DFT results

- TaFe2 (space group Fd-3m), neutral Fe-on-Ta antisite, 24-atom cell, Fe-rich: DFT-PBEsol energy of formation 0.20 eV
- Sn2GeSi5 (space group Cm), neutral Si interstitial, 32-atom cell, from the pure elements: AM05 (remark: doubtful: it includes the strain energy of another functional's geometry) energy of formation 2.35 eV
- SnHfO4 (space group Cmmm), neutral Hf vacancy, 24-atom cell, from the pure elements: DFT-PBEsol energy of formation 17.57 eV
- cubic NdB$_6$ (space group Pm$\bar{3}$m, No. 221), neutral vacant B site, B-rich case, periodic cell with 28 atoms: DFT-PBEsol (remark: doubtful: the run may have ended in a false, metastable or unconverged electronic or spin state) energy of formation 2.76 eV
- monoclinic GaAl$_5$N$_6$ (space group Cm, No. 8), neutral Al interstitial, supercell size: 24 atoms, reference: pure elements: PET-OMat-S (machine-learned potential) energy of formation 6.83 eV
- rhombohedral SnSiGe$_2$ (space group R3m, No. 160), neutral Ge on the Si site, supercell size: 28 atoms, reference: pure elements: SevenNet-0 (machine-learned potential) energy of formation -0.09 eV
- HfTi3O8 (space group Cmmm), neutral Ti vacancy (site 2 of 2), 24-atom cell, from the pure elements: MACE-MPA-0 (machine-learned potential) energy of formation 14.29 eV
- triclinic BiSb$_3$Te$_6$ (space group P1, No. 1), neutral vacant Te site (site 2 of 6), supercell size: 30 atoms, reference: pure elements: DFT (LDA) (remark: doubtful: it includes the strain energy of another functional's geometry) energy of formation 1.64 eV
- monoclinic Ga$_2$In$_3$As$_5$ (space group Cm, No. 8), neutral vacant Ga site (site 1 of 2), supercell size: 40 atoms, reference: pure elements: DFT-PBEsol (remark: doubtful) energy of formation 2.96 eV
- rhombohedral InBP$_2$ (space group R3m, No. 160), neutral vacant B site, supercell size: 28 atoms, reference: pure elements: PET-MAD-S 1.6 (machine-learned potential) energy of formation -1.10 eV
- B6P (space group R-3m), neutral P-on-B antisite (next to 5 B and 1 P), 28-atom cell, P-rich: DFT (LDA) (remark: doubtful: it includes the strain energy of another functional's geometry) energy of formation 4.50 eV
- GaSe, neutral Ga-on-Se antisite in a sheet, 32-atom cell, Se-rich: MACE-MPA-0 (machine-learned potential) (remark: doubtful) energy of formation 3.49 eV
- B2 ZnAu (space group Pm$\bar{3}$m, No. 221), neutral Zn on the Au site, Au-rich case, periodic cell with 32 atoms: DFT-PBEsol energy of formation 0.93 eV
- Pb2TiSnO6 (space group Amm2), neutral O vacancy (site 5 of 5), 30-atom cell, from the pure elements: MACE-MPA-0+D3(BJ) (machine-learned potential) energy of formation 3.10 eV
- monoclinic CoNiSi$_4$ (space group C2/m, No. 12), neutral Co on the Si site (next to 3 Co, 1 Ni and 6 Si), supercell size: 36 atoms, reference: pure elements: DFT-PBE energy of formation 1.08 eV
- monoclinic Ge$_9$Si (space group Cm, No. 8), neutral vacant Ge site (site 2 of 9), Si-rich case, periodic cell with 30 atoms: RPBE (remark: doubtful: it includes the strain energy of another functional's geometry) energy of formation 1.07 eV
- tetragonal Ba$_2$NbSnO$_6$ (space group P4/mmm, No. 123), neutral vacant O site (next to 2 Sn), supercell size: 30 atoms, reference: pure elements: MACE-MPA-0 (machine-learned potential) energy of formation 3.55 eV
- monoclinic GeSi$_3$O$_8$ (space group C2, No. 5), neutral vacant O site (site 1 of 4), supercell size: 24 atoms, reference: pure elements: SevenNet-l3i5 (machine-learned potential) energy of formation 5.13 eV
- tetragonal Pb$_2$AlNbO$_6$ (space group P4/mmm, No. 123), neutral vacant Pb site, supercell size: 30 atoms, reference: pure elements: SevenNet-l3i5 (machine-learned potential) energy of formation 3.61 eV
- VTa2NbO8 (space group Cmm2), neutral Nb-on-Ta antisite (site 1 of 2), 24-atom cell, from the pure elements: DFT-r2SCAN (remark: doubtful: it includes the strain energy of another functional's geometry) energy of formation 0.59 eV
- rhombohedral CdPbSSe (space group R3m, No. 160), neutral vacant S site, supercell size: 28 atoms, reference: pure elements: SevenNet-0 (machine-learned potential) energy of formation 1.22 eV
- hexagonal Zr$_2$TaNbN$_4$ (space group P$\bar{6}$m2, No. 187), neutral C at an interstitial site, supercell size: 32 atoms, reference: pure elements: PET-MAD-S 1.6 (machine-learned potential) energy of formation 5.37 eV
- hexagonal IrCo$_3$ (space group P$\bar{6}$m2, No. 187), neutral vacant Co site (next to 9 Co and 3 Ir), Co-rich case, periodic cell with 36 atoms: DFT-r2SCAN (remark: doubtful: it includes the strain energy of another functional's geometry) energy of formation 1.73 eV
- skutterudite LaRu$_4$P$_{12}$, neutral Ru on the P site, supercell size: 34 atoms, reference: pure elements: DFT-r2SCAN energy of formation 3.08 eV